Computed values

HF- and H3O⁺-induced rupture of the Si-O linkage in the Si(CF3)(OH)2-OSiH3 cluster (a model of a low-k film or a silane monolayer) in aqueous solution, with 3 extra water molecules treated explicitly, 1 mol L⁻¹ preassembled etchant, via an associative pathway by ωB97M-V/C-PCM//B3LYP-D4 (remark: this method missed its lab check; in ωB97M-V/SMD it lies below a neighboring minimum, so is no barrier from that side) → free energy of the hydrogen-transfer transition state TS2 with respect to the isolated reactants at 25 °C 31.2 kJ/mol
joint HF–H3PO4 attack on the Si-O bond of Si(OH)3-OH in water, with 3 extra water molecules treated explicitly, 1 mol L⁻¹ preassembled etchant, via an associative pathway by LC-ωPBE-D3(BJ)/SMD//B3LYP-D4 (remark: this method missed its lab check; in ωB97M-V/SMD it lies below a neighboring minimum, so is no barrier from that side) → free energy of the hydrogen-transfer transition state TS2 with respect to the isolated reactants at 25 °C 28.8 kJ/mol
Si–H oxidation in Si(SiH3)3–H (Si model cluster) by HO2⁻(aq), 1 explicit waters beyond the reactants, c(etchant) = 1 mol/L, multistep oxidation by ωB97M-V/SMD//B3LYP-D4 (remark: this method missed its lab check; probably too high, as this functional overestimates saddles with a long O-O bond; with so few waters the separated reactants lie too high, so the etchant seems too reactive) → Gibbs free energy of TS2 (H–O bond formation, Si–H and O–O bond cleavage) relative to the separated reactants at 25 °C 85.7 kJ/mol
aqueous-phase oxidation of the germanium–silicon bond in Ge(OH)3-SiH3 (a model cluster for SiGe) using H2O2 as the oxidant along with HF, +3 explicit H2O, [preassociated etchant] = 1 M, stepwise oxidation by LC-ωPBE-D3(BJ)/SMD//B3LYP-D4 (remark: this method missed its lab check; no saddle was found, so a constrained structure stands in for it) → G_rel(TS2) at 25 °C (Ge–Si bond rupture, isolated reactants = 0) 42.1 kJ/mol
In-P bond-breaking step in wet etching of InP (modeled by the In(OH)2(H2O)-PH2 cluster) by liquid water, hydrolytic cleavage in neat water with 6 additional explicit waters by ωB97M-V/SMD//B3LYP-D4 (remark: this method missed its lab check; in ωB97M-V/SMD it lies below a neighboring minimum, so is no barrier from that side; includes the metal's uptake of water; the metal may hold too few waters) → G_rel(TS2) at 25 °C (In–P bond rupture, isolated reactants = 0) 15.8 kJ/mol
Si–Sb bond breaking in the Sb-doped Si model cluster Si(OH)3–SbH2 by OH⁻ in water, associative attack at 1 molar etchant, with 3 more water molecules included explicitly by ωB97M-V/SMD//B3LYP-D4 (remark: this method missed its lab check; in ωB97M-V/SMD it lies below a neighboring minimum, so is no barrier from that side) → G_rel(TS2) at 25 °C (Si–Sb bond rupture, isolated reactants = 0) -6.1 kJ/mol
the aqueous cleavage of the Sn-O bond of Sn(OH)3-OSn(OH)2CH3 (a cluster model of a tin-oxo resist) by H2O2 (keeping its O-O bond), 3 further explicit waters, etchant at 1 mol/L, a path on which the metal first binds the new group by LC-ωPBE-D3(BJ)/SMD//B3LYP-D4 (remark: this method missed its lab check; in ωB97M-V/SMD it lies below a neighboring minimum, so is no barrier from that side; includes the metal's uptake of water; the metal may hold too few waters; forms with a further bridge, which can be much lower, were left out) → free energy of the hydrogen-transfer transition state TS2 with respect to the isolated reactants at 25 °C -42.7 kJ/mol
HO2⁻-mediated cleavage of the Si-N bond of the silicon nitride cluster model Si(NHSiH3)F2-NHSiH3 in water, the O-O bond of HO2⁻ staying intact, associative attack at 1 molar etchant, with 3 more water molecules included explicitly by PBE0-D3(BJ)/SMD//B3LYP-D4 (remark: this method missed its lab check; in ωB97M-V/SMD it lies below a neighboring minimum, so is no barrier from that side) → free energy of the hydrogen-transfer transition state TS2 with respect to the isolated reactants at 25 °C -1.1 kJ/mol